Task: estimate the r2SCAN+rVV10 result for KPuSe4 (space group P4/nbm).
Answer: volume 27.2 Å3/atom

Task: estimate the r2SCAN result for La₂Ni₃CuP₄ (space group No. 115).
Answer: volume 15.7 Å3/atom

Q: What does r2SCAN+U give for NaBa₄U₃O₁₂ (space group No. 229)?
A: The volume is 16.9 Å3/atom.

Q: What does r2SCAN give for Sc₄C₂PS (space group No. 187)?
A: The volume is 15.5 Å3/atom.